DFT results

formula, case, method, remark, lower limit of log10 of the uptake rate on TiN(100) over that on SiO2 at 150 °C, lower limit of log10 of the uptake rate on TiN(100) over that on SiO2 at 250 °C, lower limit of log10 of the uptake rate on TiN(100) over that on SiO2 at 350 °C, "upper estimate of the log10 relative uptake rate, TiN (100) versus SiO2, at 150 °C", "upper estimate of the log10 relative uptake rate, TiN (100) versus SiO2, at 250 °C", "upper estimate of the log10 relative uptake rate, TiN (100) versus SiO2, at 350 °C"
clean TiN(100) vs. a-SiO2 with 4.1 OH/nm², "initial uptake of bis(cyclopentadienyl)ruthenium after the inhibitor 3-hexyne (100 Pa; a layer with a one-molecule gap in each cell wherever it stays), under 10 Pa of precursor", transition-state theory on r²SCAN+rVV10 (no better than guessing on published processes), "this method missed its lab check on sticking probabilities; first steps on ideal surfaces, not a film's selectivity; one patch of a glass that a learned potential made; the limits are for a further step that takes 1 s or no time; the slab has a lower form; this approach missed its lab check on selectivity; uptake on TiN(100) is rough", 6.0, 4.1, 2.8, 9.8, 7.1, 5.4